Compound, System, Method, Remark, Si 2p3/2 XPS binding energy referred to the vacuum level of the surface before adsorption and calibrated to a single measured peak [eV], XPS chemical shift of Si 2p3/2 from the substrate component [eV], Initial-state contribution to the Si 2p3/2 core-level shift relative to the substrate peak [eV], ΔBE_final(Si 2p3/2) vs. substrate peak [eV]
"Si(100)-(2×1) with every dimer capped by one OH and one H, the OH groups aligned on one side of the row", "surface Si atom (bonded to O and 2 Si, and to S of the adsorbate; 1.4 Å below the adsorbate-free surface's top heavy atom) beside adsorbed atomic S, adsorbed at a surface density of 0.85 × 10¹⁴ per cm²", r2SCAN ΔSCF on r2SCAN+rVV10 geometries, "its lab check passed, but had no case like this; a bond of the surface opens", 105.06, 1.49, 0.93, 0.56